DFT results

BiSbS3 in #5, (001) biaxial strain, ε = +3% / optB88-vdW / electron effective mass 0.37 electron masses
Pb3SO6 in #63 / rev-vdW-DF2 / electron effective mass 0.83 electron masses